compound & case & theory & remark & result \\
\hline
clean W(110) & reaction Mo(NtBu)2(NMe2)2 → Mo(NtBu)2(NMe2)* + NMe2* (Mo(NtBu)2(NMe2)2 = bis(tert-butylimido)bis(dimethylamido)molybdenum) at a full inhibitor layer of butanethiol (bound by BuSH → C4H9S* + ½ H2; 6.1 per nm²), supercell area 1.48 nm², p$_{gas}$ = 10 Pa & transition-state theory on r2SCAN+rVV10 & not checked against measurements; a surface atom is drawn up, over an unknown barrier; from a constrained structure, not a true saddle; with estimated vibrations & log10 A (s⁻¹), reaction from the adsorbed state, 250 °C 9.3; log k (base 10, k in s⁻¹) for the surface reaction from the adsorbed state at 250 °C -76.8 \\
amorphous Si$_3$N$_4$ film surface with NH$_2$ and NH site densities of 4.3 and 4.3 nm⁻², respectively & bis(N,N'-diisopropylacetamidinato)manganese adsorbed, A = 2.33 nm² per cell & r2SCAN+rVV10 & not checked against measurements; one patch of a glass that a learned potential made; the adsorbed molecule has a nearly broken bond; the slab has a lower form & energy of molecular adsorption, with negative values meaning bound -1.34 eV \\
pristine TiN(100) & reaction Mo(CO)6 → Mo(CO)5* + CO* at a full inhibitor layer of acetic acid (bound by AcOH → C2H3O2* + ½ H2; 5.6 per nm²), supercell area 1.78 nm², p$_{gas}$ = 10 Pa & transition-state theory on rev-vdW-DF2//r2SCAN+rVV10 & not checked against measurements; with estimated vibrations & log k (base 10, k in s⁻¹) for the surface reaction from the adsorbed state at 250 °C -5.0 \\
amorphous HfO$_2$ with 6.7 OH per 100 Å² of surface & HfCl4 adsorbed on a full inhibitor layer of octylphosphonic acid (bound by OctPO3H2 + OH* → PC8H17O3* + H* + H2O; 5.0 per nm²), supercell area 1.19 nm², p$_{gas}$ = 10 Pa & transition-state theory on r2SCAN+rVV10 & not checked against measurements; one patch of a glass that a learned potential made; the reference layer relaxed to a lower form; with estimated vibrations & common logarithm of the fraction of sites occupied by the intact molecule at equilibrium at 250 °C, disregarding reactions -9.9 \\